First-principles data

a collision-limit estimate on ωB97M(2)//PBE0-D3(BJ) run on the gas-phase reaction Hf(NiPr2)(OMe)3 → Hf(OMe)3 + NiPr2 (remark: not checked against measurements) finished: log10 of an upper bound on the high-pressure rate constant in s⁻¹ at 200 °C = -20.2, log10 of an upper bound on the high-pressure rate constant in s⁻¹ at 300 °C = -12.8, log10 of an upper bound on the high-pressure rate constant in s⁻¹ at 400 °C = -7.6
a collision-limit estimate on CCSD(T)//PBE0-D3(BJ) run on gas-phase reaction PMe2(OtBu) → PMe2 + OtBu (remark: not checked against measurements) finished: log10 of an upper bound on the high-pressure rate constant in s⁻¹ at 200 °C = -20.0, log10 of an upper bound on the high-pressure rate constant in s⁻¹ at 300 °C = -13.1, log10 of an upper bound on the high-pressure rate constant in s⁻¹ at 400 °C = -8.2